{"compound": "GaNi2Mg", "system": "(110)-oriented film, with a thickness of about 8 Å", "method": "r2SCAN", "remark": "doubtful", "density of states within about 0.2 eV of the Fermi level [states/eV per atom]": 0.460}
{"compound": "CaC12", "space_group": "No. 191", "system": "2D form, 1-layer", "method": "r2SCAN+D3(BJ)", "cleavage energy [J/m2]": 0.4}
{"compound": "Zn6S5Te", "space_group": "C2", "method": "r2SCAN", "mean electron mass [m_e]": 0.19}
{"compound": "Y3LaO6", "space_group": "No. 146", "system": "neutral vacant La site (VLa), 70 atoms per supercell, pure elements as reference", "method": "LDA", "remark": "doubtful: it includes the strain energy of another functional's geometry", "defect formation energy [eV]": 12.9}
{"compound": "RhAu2Zn3", "space_group": "P4/mmm", "system": "neutral Au-on-Rh antisite, 24-atom cell, from the pure elements", "method": "r2SCAN", "defect formation energy [eV]": 0.7}
{"compound": "RhWNb6", "space_group": "No. 139", "method": "EV93", "density of states within about 0.2 eV of the Fermi level [states/eV per atom]": 0.737}
{"compound": "AlAg2Te3", "space_group": "No. 9", "system": "neutral vacant Te site (VTe) (site 3 of 3), 36 atoms/cell", "method": "HISS", "density of states within about 0.4 eV of the Fermi level [states/eV per atom]": 0.351}
{"compound": "Pt12W(001) surface", "space_group": "No. 204", "system": "slab thickness = 11.1 Å", "method": "BLYP", "calculated band gap [eV]": 0.0}